Simulation summary

BaSrMn2O6 (P-6m2, hexagonal), spin-unpolarized
functional: PBE
energy referenced to the solution from a ferromagnetic initial guess: 635.6 meV per Mn atom

manganic oxide (R-3c, rhombohedral), spin-unpolarized
functional: HSE03
remark: doubtful: it includes the strain energy of another functional's geometry
energy referenced to the solution from a ferromagnetic initial guess: 1294 meV per Mn atom